Computed values

PBEsol+DMFT predicts that Br$_{6}$NbV (#225) (pressure: 1 GPa) has a largest lasting moment of a d shell in the paramagnet of 2.923 μB and a largest instantaneous moment of a d shell of 3.033 μB.
rev-vdW-DF2 predicts that Al$_{3}$As$_{2}$B$_{3}$N$_{4}$ (#156) ((0001) biaxial strain, ε = -0.5%) has a density of states within about 0.4 eV of the Fermi level of 0.097 states/eV per atom, an energy relative to the unstrained cell of 0.589 meV/atom and a mean in-plane stress, positive in tension of -1.723 GPa.
rVV10 predicts that C5H10N2Te2 (C2/c) has a volume of 11 Å³ per atom.
PBEsol gives L11 CuPt (#166) a volume of 13 Å³ per atom.